DFT results

When As on Ga's site next to C on As's site in zinc-blende GaAs (F-43m) (charge +1, atom: As with 1 C at 2.01 Å and 3 As at 2.53 Å, part of the defect) is calculated with r2SCAN ΔSCF (remark: such values missed their lab check; one k-point can split like atoms by about 0.3 eV), the initial-state As 3d binding-energy shift with respect to the pristine crystal is 2.45 eV.
We ran r2SCAN ΔSCF on a vacancy–arsenic defect pair (V_B–As_B) in cubic BAs (F-43m) (charge -1, atom: As with 4 As at 2.37 to 2.40 Å, part of the defect) (remark: such values missed their lab check; one k-point can split like atoms by about 0.3 eV) and found that its initial-state As 3d binding-energy shift with respect to the pristine crystal is 0.47 eV.